An O atom (neighbours Zn at 1.95 Å (which has 5 O), In at 2.02 Å (5 O), In at 2.34 Å (6 O); 1.89 Å from the defect) at an O vacancy (charge +2; the missing O was bonded to 3 In and 1 Ga; nearest metals In at 2.1 Å, In at 2.5 Å, In at 2.5 Å, Ga at 2.8 Å and Ga at 3.7 Å) in amorphous In-Ga-Zn oxide (In:Ga:Zn = 3:2:1) was studied in r²SCAN with a full core hole (remark: such values missed their lab check; a learned potential made the glass), where its change in oxygen K-edge X-ray absorption onset energy from that of the same atom without the defect equals -1.77 eV and its centre-of-gravity shift of the O K-edge absorption spectrum with respect to the same atom in the defect-free cell equals -0.53 eV.
N_O–Mg_Zn in indium gallium zinc oxide (InGaZnO4) (P2/m) (cation-ordered structure, O site coordinated by 2 Ga + 2 Zn, average distance 1.99 Å, total magnetic moment 2 μB for q = +3 and 1 μB for q = +2, metastable configuration for q = +3) was studied in HISS (remark: one charge is never the lowest (negative U); the pair isn't bound at some charges; such values missed their lab check), where its full width at half maximum of the emission band at 0 K for electron capture at charge +3 equals 0.59 eV.